Computed values

- BeCd₄Te₅ [I-4, tetragonal], As_{Te} center (next to 4 Cd), 1 in 20: DFT (r2SCAN) unit-cell parameter a 10.01 Å, unit cell dimension c 6.359 Å, average distance from the impurity site to the 4 nearest atoms 2.587 Å, ΔV_atom/V_atom -1.140 %
- InGa₂Al₄N₇ [R3m, rhombohedral], C_{N} center (site 5 of 7), 1 in 21: DFT (r2SCAN) unit-cell parameter a 3.170 Å, unit cell dimension c 55.19 Å, average distance from the impurity site to the 4 nearest atoms 2.055 Å, ΔV_atom/V_atom 0.441 %
- niobium oxydibromide [P-1, triclinic]: r²SCAN+D3(BJ) unit-cell parameter a 3.871 Å, b lattice parameter 7.016 Å, unit cell dimension c 7.245 Å, crystal density 4.877 g/cm^3, mean distance to the closest neighbouring atom 2.227 Å, average interlayer distance d 6.739 Å
- CdHgZn2S4 [Pm], Ga substituting for Cd, 1 in 4: DFT (r2SCAN) unit-cell parameter a 6.854 Å, b lattice parameter 3.970 Å, unit cell dimension c 6.978 Å, average distance from the impurity site to the 4 nearest atoms 2.320 Å, ΔV_atom/V_atom -0.267 %
- MgCo₂B₂ [I4/mmm, tetragonal]: DFT (r2SCAN) unit-cell parameter a 3.435 Å, unit cell dimension c 8.143 Å, crystal density 5.660 g/cm^3, mean distance to the closest neighbouring atom 2.104 Å, shortest interatomic distance 1.928 Å
- KCuBi₂S₄ [P2₁, monoclinic]: DFT (r2SCAN) unit-cell parameter a 4.022 Å, b lattice parameter 14.32 Å, unit cell dimension c 7.199 Å
- Sn₂Ge₂SSe₇ [P3m1, trigonal]: r²SCAN+D3(BJ) unit-cell parameter a 3.692 Å, unit cell dimension c 24.51 Å
- Ca₂CuN₂ [I4/mmm, tetragonal], Cd_{Cu} center, 1 in 9: DFT (r2SCAN) unit-cell parameter a 3.532 Å, unit cell dimension c 12.44 Å, average distance from the impurity site to the 2 nearest atoms 2.013 Å, ΔV_atom/V_atom 1.277 %
- K₅CoPoO₂ [P4/mmm, tetragonal]: DFT (r2SCAN) unit-cell parameter a 5.446 Å, unit cell dimension c 8.915 Å
- rocksalt neptunium monotelluride, Ta_{Np} center, 1 in 16: DFT-PBEsol unit-cell parameter a 6.060 Å, average distance from the impurity site to the 6 nearest atoms 2.960 Å, ΔV_atom/V_atom -1.927 %
- Pd12In3Sn [P4/mmm], Pb substituting for In (site 1 of 2), 1 in 6: DFT (r2SCAN) unit-cell parameter a 4.012 Å, unit cell dimension c 16.01 Å, average distance from the impurity site to the 12 nearest atoms 2.856 Å, ΔV_atom/V_atom 0.681 %
- chromium sesquioxide, (010) slab, about 8 Å thick: DFT-PBEsol (remark: not the ground state) unit-cell parameter a 2.895 Å, b lattice parameter 9.079 Å, mean distance to the closest neighbouring atom 1.935 Å, geometric thickness (center to center of the outermost atoms) 6.189 Å
- gallium orthoniobate [I4₁md, tetragonal]: hybrid DFT (HSE06) unit-cell parameter a 6.558 Å, unit cell dimension c 6.030 Å, crystal density 5.804 g/cm^3, mean distance to the closest neighbouring atom 1.934 Å, shortest interatomic distance 1.905 Å
- Ga3Al4PAs6 [Cm]: DFT (r2SCAN) unit-cell parameter a 13.23 Å, b lattice parameter 3.991 Å, unit cell dimension c 11.97 Å
- In3Al2NP4 [Cm]: DFT (r2SCAN) unit-cell parameter a 6.799 Å, b lattice parameter 3.925 Å, unit cell dimension c 16.16 Å
- Sn3Ge4 [R-3m]: DFT (r2SCAN) unit-cell parameter a 4.292 Å, unit cell dimension c 73.64 Å
- Al₇As₆Sb [R3m, rhombohedral]: DFT (r2SCAN) unit-cell parameter a 4.064 Å, unit cell dimension c 69.78 Å
- FrY₂F₇ [Cmmm, orthorhombic]: hybrid DFT (HSE06) unit-cell parameter a 7.023 Å, b lattice parameter 11.72 Å, unit cell dimension c 4.407 Å
- In₂Po₅, two-dimensional crystal: DFT (r2SCAN) unit-cell parameter a 4.478 Å, b lattice parameter 17.31 Å, geometric thickness (center to center of the outermost atoms) 4.323 Å
- WNi₃Zn₂ [P4/mmm, tetragonal]: DFT (r2SCAN) unit-cell parameter a 2.669 Å, unit cell dimension c 10.17 Å, crystal density 11.24 g/cm^3, mean distance to the closest neighbouring atom 2.517 Å, shortest interatomic distance 2.488 Å
- FeCo₄ [P-3m1, trigonal]: DFT (r2SCAN) unit-cell parameter a 2.481 Å, unit cell dimension c 20.59 Å
- YWN₃ [R3c, rhombohedral], P_{N} center, 1 in 24: DFT (r2SCAN) unit-cell parameter a 5.577 Å, unit cell dimension c 13.99 Å, average nearest-neighbor distance at the doped site 2.293 Å, ΔV_atom/V_atom 4.806 %
- BaCuSn [C2/m, monoclinic]: DFT (r2SCAN) unit-cell parameter a 13.39 Å, b lattice parameter 4.413 Å, unit cell dimension c 6.220 Å, crystal density 5.917 g/cm^3, mean distance to the closest neighbouring atom 2.780 Å, angle between the a and c axes of the conventional cell 102.5 degrees
- SrTiSn₃ [P6₃/mmc, hexagonal]: DFT (r2SCAN) unit-cell parameter a 6.941 Å, unit cell dimension c 6.361 Å, crystal density 6.153 g/cm^3, mean distance to the closest neighbouring atom 2.938 Å, shortest interatomic distance 2.801 Å